{"formula": "FeGeOS", "sg": "P2_12_12_1, orthorhombic", "xc": "r2SCAN meta-GGA", "mean electron mass [m_e]": 9.70}